DFT results

NH3* → NH2* + H* on Ir(111) with 2.5 Me-amd per nm², 1.61 nm² cell, Me-amd: N,N'-dimethylacetamidinate | harmonic transition-state theory on RPBE//rev-vdW-DF2 (remark: any barrier to entering the layer is left out) | log₁₀ of the reaction probability per gas-surface collision at 300 °C, without blocking by the layer: -10.2
reaction Ru(hfac)2(CO)2* → Ru(CF3C(O)CC(CF3)O)(hfac)(CO)2* + H* on Ru(0001) precovered with 3.8 CO per nm², 1.59 nm² cell, hfac: hexafluoroacetylacetonate | harmonic transition-state theory on rev-vdW-DF2 (remark: this method missed its lab check on clean surfaces' barriers; the barrier may be too high, as the path starts above the reactants' lowest state; any barrier to entering the layer is left out; may be too fast, as any rise to the separated fragments isn't counted) | log₁₀ of the reaction probability per gas-surface collision at 300 °C, without blocking by the layer: 0.0
HCHO* dissociation to CH2* + O* on CH2CHCH2/Rh(111) with 3.0 CH2CHCH2 species/nm², simulation cell of 1.01 nm² in the surface plane | harmonic transition-state theory on rev-vdW-DF2 (remark: this method missed its lab check on clean surfaces' barriers; any barrier to entering the layer is left out) | log₁₀ of the reaction probability per gas-surface collision at 300 °C, without blocking by the layer: -4.0
the reaction MoH2(EtCp)2* → MoH2(cyclo[C(CH2CH2)CHCHCHCH])(EtCp)* + H* on Mo(110) precovered with 9.1 CO per nm², 1.75 nm² cell | harmonic transition-state theory on optB88-vdW//rev-vdW-DF2 (remark: the same calculation in rev-vdW-DF2 missed its lab check on clean surfaces' barriers; the barrier may be far too high, as the path may not begin at the reactant's lowest pose; may be too fast, as any rise to the separated fragments isn't counted) | log₁₀ of the reaction probability per gas-surface collision at 300 °C, without blocking by the layer: -4.6